According to PBE, the (11-20) surface of 9R-ZnS in R3m (7.5 Å film) has an E_vac − E_CBM of 3.30 eV. As measured, ZnS (phase not stated) has an electron affinity of 3.9 eV (300 K).
According to HSE06@PBE, the point defect S_Pt^{×} in a sheet of PtZrHfS6 (periodic cell with 36 atoms) (remark: doubtful) has an IP of 6.92 eV.
According to PBE+rVV10L, Nb2TiHfO8 in Cm, No. 8 has a calculated bandgap of 0.00 eV.
According to PBE+D3(BJ), a sheet of HfSSe in P-3m1, No. 164 (1L) has an average nearest-neighbour interatomic distance of 2.588 Å, a distance between the outermost atomic planes of 3.035 Å and a cell length a of 3.676 Å.